Computed values

Q: What does PBEsol give for monoclinic Bi3Mg6Sb in Cm, monoclinic?
A: The average distance between Sb and its 7 nearest neighbours is 2.971 Å and the average distance between Bi and its 7 nearest neighbours is 3.012 Å.